Calculated properties

When the Pb_Ag defect in hexagonal Ag2O [P-3m1] (site fraction 1/18) is calculated with LDA, the density of states within about 0.4 eV of the Fermi level is 0.484 states/eV per atom.

We ran optB88-vdW on a nanosheet of NbSSe (in-plane strain εxx = εyy = +1%) (remark: doubtful) and found that its density of states within about 0.4 eV of the Fermi level is 0.712 states/eV per atom.

When VTaSe4(010) [Cmmm] (8.9 Å slab) is calculated with PBE, the work function is 5.09 eV.

When a nanosheet of WMoTe4 [Pmma] (2 layers thick) is calculated with optB88-vdW, the electron affinity is 3.85 eV.

When a nanosheet of W4SeS7 [R3m] (1 layer thick) is calculated with r²SCAN (remark: doubtful), the electron affinity is 3.91 eV.

We ran GFN1-xTB (tight binding) on W4S4Se3Te [Pm] (remark: doubtful: it relaxed to a cell whose proportions differ from the given one's by over 8%) and found that its bulk modulus is 66 GPa.

We ran PBEsol on Ni4GeSi3 [Pm] and found that its volume is 12.1 Å³/atom.

When β-LiAsSe2(010) (10.8 Å slab) is calculated with PET-OMAD-S (machine-learned potential), the surface energy is 0.16 J/m2.